Calculated properties

formula & space group & case & method & remark & substitution energy E$_{sub}$ [eV] \\
\hline
Zn5SSe2Te2 & I-4m2 & Sb substituting for Zn (next to 4 Te), 1 in 15 & r²SCAN & - & 3.39 \\
NaCl-type stannous selenide & - & Pb-for-Sn substitution, 1 in 16 & r²SCAN & - & -0.47 \\
ordered Mg$_{0.4}$Cd$_{0.6}$S & R$\bar{3}$m, No. 166 & Al-for-Cd substitution (site 2 of 2), 1 in 9 & r²SCAN & doubtful & 0.10 \\
Hf2ZrTiN4 & P4/mmm & O substituting for N (next to 4 Hf and 2 Zr), 1 in 16 & PBEsol & - & -1.05 \\